Compound, Symmetry, Case, Method, Remark, Result
wurtzite AlN, P63mc, "Be on Al's site next to Zn on Al's site, charge +1, spin 3/2, about Cs symmetry, nucleus: Al with 4 N at 1.87 to 1.89 Å, 1.89 Å from the atom with the most spin", r²SCAN on HSE06 geometries, "a lower, rearranged state exists; a state with opposed spins is lower; the ground state is unsure", ²⁷Al quadrupolar coupling constant 3.97 MHz; Voronoi atomic spin population ρ -0.004 electrons
alpha-Al₂O₃, "R-3c, rhombohedral", "chlorine–gallium complex (Cl_O–Ga_Al), charge +2, spin 1/2, about C1 symmetry, nucleus: Al with 6 O at 1.83 to 1.98 Å, 1.94 Å from the atom with the most spin", r²SCAN on HSE06 geometries, "the sign means little, as η is near 1", ²⁷Al quadrupolar coupling constant 2.43 MHz